formula & space group & method & result \\
\hline
Ba7GaBi2O2 & I4/mmm & optPBE-vdW & DOS near E$_{F}$ (about ±0.4 eV) 0.475 states/eV per atom \\
niobium manganese germanide Nb$_{2}$Mn$_{3}$Ge & R-3m & PBEsol & DOS near E$_{F}$ (about ±0.4 eV) 1.059 states/eV per atom; spin polarization ratio near the Fermi energy 43.05 %; largest atomic spin magnetic moment 1.055 Bohr magnetons \\